Computed values

Q: What does r²SCAN give for ScZr2ReCu2 intermetallic [P-3m1]?
A: The calculated density is 8.59 g cm⁻³, the E_coh per atom is 5.35 eV per atom and the DOS at the Fermi level is 0.76 per eV per atom.

Q: What does r2SCAN+U give for copper iron thorium oxide (Cu3Fe4ThO12) [Im-3]?
A: The maximum local magnetic moment is 3.90 Bohr magnetons, the volume magnetization μ_0M is 0.00 T, the modulus of the electron spin polarization P(E_F) is 0.0 % and the min(E_non-FM) − E_FM is -126 meV per magnetic atom.